r²SCAN gives Ni3ZnC (space group Pm-3m, No. 221) an ωp of 3.72 eV, a root-mean-square Fermi velocity of 2.54 ×10⁵ m/s and a figure of merit ρ0λ of 10.6 ×10⁻¹⁶ Ω m².
r²SCAN gives La3Ga4Si2 (space group C2/m, No. 12) an ωp of 3.36 eV, a root-mean-square Fermi velocity of 5.85 ×10⁵ m/s, a figure of merit ρ0λ of 26.2 ×10⁻¹⁶ Ω m², a minimum plasma frequency of 2.71 eV, a max. plasma freq. of 3.69 eV and an electrical resistivity times electron mean free path (ρ·λ) for transport along the best axis of 22.3 ×10⁻¹⁶ Ω m².
r²SCAN predicts that Sc2Mg3Pd4 (space group P-3m1, No. 164) has an ωp of 4.91 eV, a root-mean-square Fermi velocity of 5.48 ×10⁵ m/s, a figure of merit ρ0λ of 11.8 ×10⁻¹⁶ Ω m², a minimum plasma frequency of 4.76 eV, a max. plasma freq. of 4.98 eV and an electrical resistivity times electron mean free path (ρ·λ) for transport along the best axis of 11.3 ×10⁻¹⁶ Ω m².
r²SCAN gives TiAl3-type TaNi3 an ωp of 4.34 eV, a root-mean-square Fermi velocity of 4.87 ×10⁵ m/s, a figure of merit ρ0λ of 13.4 ×10⁻¹⁶ Ω m², a minimum plasma frequency of 4.04 eV, a max. plasma freq. of 4.49 eV and an electrical resistivity times electron mean free path (ρ·λ) for transport along the best axis of 12.8 ×10⁻¹⁶ Ω m².